According to DFT (PBEsol), CuAu-type LiBi (remark: doubtful) has a density of electronic states g(E) within roughly 0.2 eV on either side of the Fermi level of 0.321 states/eV per atom.
According to DFT (r2SCAN), a (010) thin film of HfVO4 (about 13 Å thick ({110} on the underlying tetragonal axes), with Se for the outermost O) has a net magnetic moment μ of 0.18 μB/atom.
According to DFT-LDA, orthorhombic W3Ge2Si4 (Fmm2, no. 42) has a density of electronic states g(E) within roughly 0.4 eV on either side of the Fermi level of 0.172 states/eV per atom.
At the DFT-LDA level, rhombohedral Ba2SrZr2Nb2O12 (R-3m, no. 166) shows a hole effective mass m_h* harmonically averaged over directions of 1.314 m_e.
At the DFT (PBE) level, a (001) thin film of TaC (about 9 Å thick, with Nb for the outermost Ta) shows a theoretical bandgap of 0.00 eV.
At the DFT (PBE) level, trigonal WVS2Se2 (P3m1, no. 156) shows a density of electronic states g(E) within roughly 0.4 eV on either side of the Fermi level of 0.263 states/eV per atom, an electron spin polarization in an energy window around E_F of -25.11 % and a highest spin magnetic moment among all atomic sites of 0.996 Bohr magnetons.
According to DFT-LDA, cubic CoAuCuIn (F-43m, no. 216) has an atomic volume of 14.1 Å³ per atom.
According to MACE-MPA-0 (machine-learned potential), orthorhombic HfGeSi2O8 (Pmmm, no. 47) has a Debye temperature from elastic wave velocities of 729.0 K.